Calculated properties

Si, complex of hydrogen at an interstitial site and a substitutional zinc impurity, charge 0, spin 1/2, about C1 symmetry, nucleus: Zn with 1 H at 1.75 Å and 3 Si at 2.33 to 2.39 Å, part of the defect, 2.39 Å from the atom with the most spin by HSE06 (remark: probably depends on the cell's size) -> local spin population from Voronoi analysis 0.110 electrons, net s-electron spin within the atom's projector augmented-wave sphere -0.004 electrons, l = 1 component of the spin population in the atom's PAW sphere 0.063 electrons, integrated d spin density inside the atomic PAW sphere 0.007 electrons